Computed values

monoclinic HfO₂, P_Hf center, charge 0, spin 1/2, about C1 symmetry, nucleus: O with 1 P at 1.57 Å and 2 Hf at 2.22 to 2.26 Å, 1.57 Å from the atom with the most spin
functional: DD-PBE0 on HSE06 geometries
remark: this charge is never the stable one
isotropic hyperfine parameter a for ¹⁷O: -36.8 MHz
anisotropic part b of the ¹⁷O hyperfine interaction (A∥ = a_iso + 2b): -16.7 MHz
¹⁷O quadrupole coupling constant: -5.70 MHz
integrated spin magnetization in the atom's Voronoi volume: 0.089 electrons

quartz (SiO₂) (P3₂21), Cr_Si center, charge +1, spin 1/2, about C2 symmetry, nucleus: O with 2 Si at 1.60 to 1.62 Å, 3.98 Å from the atom with the most spin, mean of 2 alike
functional: HSE06
isotropic hyperfine parameter a for ¹⁷O: -0.61 MHz
anisotropic part b of the ¹⁷O hyperfine interaction (A∥ = a_iso + 2b): 0.29 MHz
¹⁷O quadrupole coupling constant: -5.36 MHz
η_Q: 0.18
integrated spin magnetization in the atom's Voronoi volume: -0.001 electrons
PAW-sphere p spin population of the atom: -0.001 electrons

monoclinic ZnGaInO₄ (P2/m), Pt_Ga center, Ga and Zn ordered in rows, charge +2, spin 1/2, about C1 symmetry, nucleus: O with 1 Pt at 1.85 Å and 2 Zn at 2.10 to 2.13 Å, 1.85 Å from the atom with the most spin
functional: PBEsol on HSE06 geometries
isotropic hyperfine parameter a for ¹⁷O: -9.49 MHz
anisotropic part b of the ¹⁷O hyperfine interaction (A∥ = a_iso + 2b): -30.8 MHz
¹⁷O quadrupole coupling constant: -10.8 MHz
integrated spin magnetization in the atom's Voronoi volume: 0.182 electrons

corundum (Al₂O₃), Alᵢ center, charge 0, spin 1/2, about C3 symmetry, nucleus: O with 3 Al at 1.75 to 1.80 Å, 2.94 Å from the atom with the most spin, mean of 3 alike
functional: DD-PBE0 on HSE06 geometries
remark: the state is in doubt
isotropic hyperfine parameter a for ¹⁷O: -43.6 MHz
anisotropic part b of the ¹⁷O hyperfine interaction (A∥ = a_iso + 2b): -7.16 MHz
integrated spin magnetization in the atom's Voronoi volume: 0.050 electrons